ωB97X-D3(BJ) predicts that the TS of the protolysis HfI4(g) + CH3C(O)OH(g) → Hf(CH3C(O)O)I3(g) + HI(g) (reaction path with spin multiplicity 1) has a length of the breaking Hf–I bond of 2.97 Å, a Mayer bond order for the Hf-I bond being cleaved of 0.52, a length of the breaking H–O bond of 1.36 Å, a Mayer bond order for the H-O bond being cleaved of 0.26, a bond-forming Hf···O distance of 2.21 Å and a Hf–O Mayer bond order (forming bond) of 0.88.